First-principles data

formula & space group & theory & result \\
\hline
B7ClFe3O13 & R3c, no. 161 & r²SCAN+U shifted to the HSE06 gap & threshold energy for direct absorption of 1 per micrometer 4.22 eV; calculated blueshift of the absorption onset from the bandgap 0.09 eV; threshold energy for direct absorption of 10 per micrometer 6.33 eV; 589 nm absorption coefficient due to k-conserving transitions 0.00 per μm; ideal solar cell efficiency η (thickness L = 0.5 μm, direct absorption) 0.0 % \\
F4Fr2Mg & I4/mmm, no. 139 & r2SCAN & shear modulus 17.8 GPa; elastic modulus 45.3 GPa; Poisson's ratio ν 0.27; density 6.63 g/cm^3; inverse volume compressibility 31.0 GPa; elastic anisotropy index Aᵁ 1.1 \\